Computed values

r²SCAN+U predicts that CrLiCl3 (Cc) has a density of 2.71 g cm⁻³.

GGA-PBE predicts that Tm2Zr3Pd10Sn5 (R-3m) has a density of 10.10 g cm⁻³, an energy above the convex hull of competing phases of 14 meV atom⁻¹ and a DOS(EF) of 0.46 per eV per atom.

r²SCAN gives Ga6EuSr2 (P6/mmm) a density of 5.48 g cm⁻³, an energy above the convex hull of competing phases of 5 meV atom⁻¹, an energy of cohesion of 3.14 eV atom⁻¹ and a DOS(EF) of 0.53 per eV per atom.

r²SCAN+rVV10 predicts that KOH·4H2O (P1) (no spin) has a density of 1.74 g cm⁻³ and an energy of cohesion of 3.57 eV atom⁻¹.

r²SCAN+rVV10 gives Li6Ge2C6Te5 (R-3m) a density of 4.18 g cm⁻³, an energy above the convex hull of competing phases of 82 meV atom⁻¹, an energy of cohesion of 4.52 eV atom⁻¹ and a DOS(EF) of 0.10 per eV per atom.

r²SCAN predicts that AgRbS (I4/mmm) has a density of 3.41 g cm⁻³ and an energy of cohesion of 2.97 eV atom⁻¹.

r²SCAN+rVV10 gives Ta2BBr2 (P-3m1) a density of 9.41 g cm⁻³, an energy above the convex hull of competing phases of 57 meV atom⁻¹, an energy of cohesion of 6.08 eV atom⁻¹ and a DOS(EF) of 0.19 per eV per atom.

r²SCAN gives Sr2LiF4 (P-3m1) a density of 3.59 g cm⁻³, an energy above the convex hull of competing phases of 29 meV atom⁻¹, an energy of cohesion of 4.85 eV atom⁻¹ and a DOS(EF) of 0.06 per eV per atom.

r²SCAN+rVV10 predicts that AgRbO2 (Cmcm) has a density of 4.62 g cm⁻³, an energy above the convex hull of competing phases of 9 meV atom⁻¹ and an energy of cohesion of 3.20 eV atom⁻¹.

r²SCAN gives V3Mn2O8 (R-3m) a density of 4.50 g cm⁻³, an energy above the convex hull of competing phases of 94 meV atom⁻¹ and an energy of cohesion of 5.69 eV atom⁻¹.

r²SCAN gives B2C2N (I41/amd) a density of 3.24 g cm⁻³, an energy above the convex hull of competing phases of 197 meV atom⁻¹, an energy of cohesion of 6.87 eV atom⁻¹ and a DOS(EF) of 0.08 per eV per atom.

r²SCAN gives LuBS3 (Pna21) a density of 5.06 g cm⁻³, an energy above the convex hull of competing phases of 71 meV atom⁻¹ and an energy of cohesion of 5.21 eV atom⁻¹.